Simulation summary

free-standing 1T-SnS2 monolayer with P at the Sn site | dielectric-dependent range-separated hybrid r2SCAN (remark: the defect holds the carrier little better than the perfect sheet does; such values missed their lab check) | charge-state transition level (2+/+) referenced to the VBM 0.15 eV | charge-state transition level (2+/+) under the CBM 3.44 eV | (+2/+1) charge transition level relative to the vacuum level -7.88 eV
gaseous CoH(CO), name: carbonylhydridocobalt | B2GP-PLYP-D3(BJ)//ωB97X-D3(BJ) (remark: not checked against measurements; a ground state's spin is unsure) | adiabatic ionization potential 8.66 eV
Cr(CO)6 on Si(100)-(2×1) with each dimer atom capped by a single H, coverage 0.85 × 10¹⁴ cm⁻², molecular state | rev-vdW-DF2//r2SCAN+rVV10 (remark: not checked against measurements) | ΔE_ads (negative means binding) -0.36 eV
gaseous CH2FCHF2⁻, doublet, in loosely held pieces, anion of: 1,1,2-trifluoroethane | ωB97X-D3(BJ) (remark: the ion is at best metastable) | zero-point vibrational energy (ZPVE) 1.224 eV | minimum harmonic frequency ω_min 97 cm-1 | highest normal-mode frequency (harmonic) 3280 cm-1
alpha-Al2O3 (space group R-3c), interstitial Pd | r2SCAN with HSE06 band edges (remark: a lower state may be missing) | ZPL for capture of a valence-band hole (initial charge state 0) 4.26 eV | lattice relaxation energy for hole capture by the 0 charge state 1.73 eV | ⟨ħω⟩ (h⁺ capture, initial q = 0) 64 meV | lower-bound estimate of the Huang–Rhys parameter S for hole trapping in charge state 0 27.2 | classical NMP hole-capture barrier (initial charge state 0) 0.92 eV | photoluminescence linewidth at room temperature for recombination of a valence-band hole with the defect in charge state 0 0.85 eV
the reaction CNH* → NH* + C* on Al/Co-terminated CoAl(110) | RPBE//rev-vdW-DF2 (remark: not checked against measurements) | reaction energy with each species adsorbed separately 0.02 eV
a free-standing (100) film of 8 cation layers cut from anatase (I41/amd) TiO2, 2×1 cell, with 4 HF taken up on each face per 72 Å² cell | r2SCAN+rVV10 (remark: not checked against measurements) | cation layer 1–2 spacing (surface layer = 1, avg. of both sides) 1.945 Å | cation layer 2–3 spacing (surface layer = 1, avg. of both sides) 1.847 Å | cation layer 3–4 spacing (surface layer = 1, avg. of both sides) 1.926 Å | cation layer 4–5 spacing (surface layer = 1, avg. of both sides) 1.855 Å
beta-Si3N4 (space group P63/m), vacancy of Si next to interstitial H, charge -3, Cs symmetry, atom: the defect's H, with 1 N as neighbours | DFT (r2SCAN) | largest eigenvalue of the on-site force-constant matrix (all other atoms held fixed) 37.0 eV/Å² | intermediate principal value of the onsite force-constant tensor Φ_ii (all other atoms clamped) 4.48 eV/Å² | smallest eigenvalue of the on-site force-constant matrix with all other atoms held fixed 1.50 eV/Å² | harmonic zero-point energy difference (H minus D) 86 meV